Simulation summary

1. wurtzite AlN with Ca on 12.5% of the cation sites and Hf on 12.5% of the cation sites, stress-free, one quasi-random Al36Ca6Hf6N48 cell: HSE06 (remark: the same calculation in r2SCAN+rVV10 missed its lab check) thickness-extensional coupling factor squared, k_t² 13.3 %
2. wurtzite AlN:O with 12.5% anion-site substitution and 4.17% of cation sites vacant for charge compensation, stress-free, Al46N42O6 cell: LDA (remark: the same calculation in r2SCAN+rVV10 missed its lab check) thickness-extensional coupling factor squared, k_t² 7.6 %
3. wurtzite GaN with 12.5% Mg and 12.5% Ti on the cation sublattice, stress-free, one quasi-random Ga36Mg6Ti6N48 cell: LDA (remark: not checked against measurements) thickness-extensional coupling factor squared, k_t² 3.9 %
4. wurtzite-type AlN containing Si at 6.25% of cation sites and charge-balancing cation vacancies at 2.08% of cation sites, (0001) film at -1% biaxial strain, one quasi-random Al44Si3N48 cell: r2SCAN (remark: the same calculation in r2SCAN+rVV10 missed its lab check) thickness-extensional coupling factor squared, k_t² 4.9 %
5. gadolinium-doped wurtzite AlN (4.17% of cation sites), stress-free, one quasi-random Al46Gd2N48 cell: HSE06 (remark: the same calculation in r2SCAN+rVV10 missed its lab check) thickness-extensional coupling factor squared, k_t² 7.5 %
6. cadmium-doped wurtzite ZnO (16.7% of cation sites), stress-free, one quasi-random Zn40Cd8O48 cell: r2SCAN (remark: not checked against measurements) thickness-extensional coupling factor squared, k_t² 9.1 %
7. wurtzite AlN alloyed with Hf at 4.17% of the metal sites and C at 4.17% of the non-metal sites, stress-free, one quasi-random Al46Hf2C2N46 cell: r²SCAN+rVV10 (remark: this method missed its lab check) thickness-extensional coupling factor squared, k_t² 9.9 %
8. gallium-doped wurtzite Al0.67Sc0.33N (33.3% of cation sites), stress-free, one quasi-random Sc16Al16Ga16N48 cell: r2SCAN (remark: the same calculation in r2SCAN+rVV10 missed its lab check) thickness-extensional coupling factor squared, k_t² 13.1 %
9. wurtzite Al0.67Sc0.33N alloyed with Si at 2.08% of the metal sites and C at 2.08% of the non-metal sites, stress-free, one quasi-random Al31Sc16SiCN47 cell: r2SCAN (remark: the same calculation in r2SCAN+rVV10 missed its lab check) thickness-extensional coupling factor squared, k_t² 19.1 %
10. wurtzite-type AlN containing Hf at 6.25% of cation sites and charge-balancing cation vacancies at 2.08% of cation sites, (0001) film at -3% biaxial strain, one quasi-random Al44Hf3N48 cell: r2SCAN (remark: the same calculation in r2SCAN+rVV10 missed its lab check) thickness-extensional coupling factor squared, k_t² 3.1 %
11. wurtzite-structure AlN with an overall cation-site Sc fraction of 41.7% and the dopants placed only in every other basal plane, stress-free, Al28Sc20N48 cell: r²SCAN+rVV10 (remark: this method missed its lab check) thickness-extensional coupling factor squared, k_t² 14.5 %
12. wurtzite AlN with Be on 6.25% of the cation sites and compensating vacancies on 2.08% of the N sites, stress-free, one quasi-random Al45Be3N47 cell: r²SCAN+rVV10 (remark: this method missed its lab check) thickness-extensional coupling factor squared, k_t² 7.3 %
13. yttrium-doped wurtzite AlN (16.7% of cation sites), (0001) film at +3% biaxial strain, one quasi-random Al40Y8N48 cell: LDA (remark: the same calculation in r2SCAN+rVV10 missed its lab check) thickness-extensional coupling factor squared, k_t² 20.8 %
14. wurtzite GaN with 25% Zn and 12.5% Nb on the cation sublattice, stress-free, one quasi-random Ga30Zn12Nb6N48 cell: HSE06 (remark: not checked against measurements) thickness-extensional coupling factor squared, k_t² 2.5 %
15. wurtzite GaN with In on 16.7% of the cation sites, (0001) film at +3% biaxial strain, one quasi-random Ga40In8N48 cell: r2SCAN (remark: not checked against measurements) thickness-extensional coupling factor squared, k_t² 4.6 %
16. wurtzite AlN with Li on 12.5% of the cation sites and P on 12.5% of the cation sites, stress-free, one quasi-random Al36Li6P6N48 cell: PBEsol (remark: the same calculation in r2SCAN+rVV10 missed its lab check) thickness-extensional coupling factor squared, k_t² 10.2 %
17. wurtzite AlN with Dy on 16.7% of the cation sites, stress-free, one quasi-random Al40Dy8N48 cell: LDA (remark: the same calculation in r2SCAN+rVV10 missed its lab check) thickness-extensional coupling factor squared, k_t² 10.8 %
18. wurtzite Al0.75Sc0.25N with Ca on 4.17% of the cation sites and Hf on 4.17% of the cation sites, stress-free, one quasi-random Al32Sc12Hf2Ca2N48 cell: r2SCAN (remark: the same calculation in r2SCAN+rVV10 missed its lab check) thickness-extensional coupling factor squared, k_t² 15.9 %
19. lanthanum-doped wurtzite Al0.75Sc0.25N (8.33% of cation sites), (0001) film at 0% biaxial strain, one quasi-random Al32Sc12La4N48 cell: r2SCAN (remark: the same calculation in r2SCAN+rVV10 missed its lab check) thickness-extensional coupling factor squared, k_t² 13.7 %
20. wurtzite GaN with 8.33% Ca and 4.17% Ta on the cation sublattice, stress-free, one quasi-random Ga42Ca4Ta2N48 cell: r²SCAN+rVV10 (remark: not checked against measurements) thickness-extensional coupling factor squared, k_t² 3.1 %
21. wurtzite AlN with 8.33% Zn and 8.33% Si on the cation sublattice, (0001) film at +2% biaxial strain, one quasi-random Al40Zn4Si4N48 cell: LDA (remark: the same calculation in r2SCAN+rVV10 missed its lab check) thickness-extensional coupling factor squared, k_t² 12.0 %
22. wurtzite Al0.67Sc0.33N alloyed with Hf at 2.08% of the metal sites and C at 2.08% of the non-metal sites, stress-free, one quasi-random Al31Sc16HfCN47 cell: LDA (remark: the same calculation in r2SCAN+rVV10 missed its lab check) thickness-extensional coupling factor squared, k_t² 30.0 %
23. yttrium-doped wurtzite AlN (8.33% of cation sites), (0001) film at -2% biaxial strain, one quasi-random Al44Y4N48 cell: LDA (remark: the same calculation in r2SCAN+rVV10 missed its lab check) thickness-extensional coupling factor squared, k_t² 6.0 %
24. indium-doped wurtzite GaN (8.33% of cation sites), (0001) film at +2% biaxial strain, one quasi-random Ga44In4N48 cell: r2SCAN (remark: not checked against measurements) thickness-extensional coupling factor squared, k_t² 3.0 %
25. wurtzite AlN with Ca on 8.33% of the cation sites and Hf on 8.33% of the cation sites, (0001) film at +2% biaxial strain, one quasi-random Al40Ca4Hf4N48 cell: PBEsol (remark: the same calculation in r2SCAN+rVV10 missed its lab check) thickness-extensional coupling factor squared, k_t² 19.1 %
26. wurtzite ZnO with 8.33% Li and 8.33% In on the cation sublattice, stress-free, one quasi-random Zn40Li4In4O48 cell: r²SCAN+rVV10 (remark: not checked against measurements) thickness-extensional coupling factor squared, k_t² 10.6 %
27. wurtzite AlN with Lu on 8.33% of the cation sites, (0001) film at -2% biaxial strain, one quasi-random Al44Lu4N48 cell: r²SCAN+rVV10 (remark: this method missed its lab check) thickness-extensional coupling factor squared, k_t² 4.9 %
28. wurtzite GaN with 4.17% Sr and 4.17% Zr on the cation sublattice, stress-free, one quasi-random Ga44Sr2Zr2N48 cell: r²SCAN+rVV10 (remark: not checked against measurements) thickness-extensional coupling factor squared, k_t² 2.7 %
29. wurtzite AlN with 8.33% Zn and 8.33% Zr on the cation sublattice, (0001) film at -3% biaxial strain, one quasi-random Al40Zn4Zr4N48 cell: r2SCAN (remark: the same calculation in r2SCAN+rVV10 missed its lab check) thickness-extensional coupling factor squared, k_t² 3.5 %
30. scandium-doped wurtzite GaN (16.7% of cation sites), (0001) film at +3% biaxial strain, one quasi-random Ga40Sc8N48 cell: PBEsol (remark: not checked against measurements) thickness-extensional coupling factor squared, k_t² 11.1 %
31. wurtzite Al0.75Sc0.25N with Ga on 8.33% of the cation sites, (0001) film at -2% biaxial strain, one quasi-random Al32Sc12Ga4N48 cell: r2SCAN (remark: the same calculation in r2SCAN+rVV10 missed its lab check) thickness-extensional coupling factor squared, k_t² 6.8 %
32. yttrium-doped wurtzite GaN (50% of cation sites), stress-free, one quasi-random Ga24Y24N48 cell: r²SCAN+rVV10 (remark: not checked against measurements) thickness-extensional coupling factor squared, k_t² 20.2 %